According to DFT (r2SCAN), MgZn5Ga6 (P2/m, #10) has a bulk resistivity times mean free path along the axis where the product is largest of 8.38 ×10⁻¹⁶ Ω m². According to r2SCAN+rVV10, NaBaTbCl6 (P-31c, #163) has a hole effective mass in the ab plane of 15 mₑ and a c-axis hole effective mass of 3.5 mₑ. At the r2SCAN+rVV10 level, hafnium tungstate (P-3m1, #164) shows a hole effective mass in the ab plane of 3.7 mₑ and a c-axis hole effective mass of 5.4 mₑ. At the DFT (r2SCAN) level, HfMnAl (Imma, #74) shows a stiffness coefficient c44 of 93.7 GPa, a stiffness coefficient c55 of 89.6 GPa and a stiffness coefficient c66 of 74.0 GPa. At the DFT (r2SCAN) level, Hf4Ni3Pt (Pmm2, #25) shows a Hf 5d projected DOS at the Fermi level (states/eV per Hf atom) of 0.65, a Ni 3d projected DOS at the Fermi level (states/eV per Ni atom) of 0.22 and a Pt 5d projected DOS at the Fermi level (states/eV per Pt atom) of 0.11. According to DFT (r2SCAN), Zr2VFe3 (R-3m) has a stiffness coefficient c11 of 236 GPa, a stiffness coefficient c12 of 70.1 GPa, a stiffness coefficient c13 of 70.4 GPa, a stiffness coefficient c33 of 202 GPa, a stiffness coefficient c44 of 62.8 GPa and a stiffness coefficient c14 of 6.6 GPa. At the hybrid DFT (HSE06) level, C13H9ClOS (P21, #4) shows a theoretical E_gap of 2.9 eV. According to DFT (r2SCAN), La3Au7Ge4 (C2/m, #12) (remark: metallic, and in good metals electrons carry most of the heat) has a bulk-to-shear modulus ratio of 3.50, a v_l of 3.46 km/s, a transverse elastic wave velocity v_t of 1.58 km/s, a v_m of 1.78 km/s, a T_D of 192 K and a minimal lattice thermal conductivity (k_min) of 0.48 W/m·K.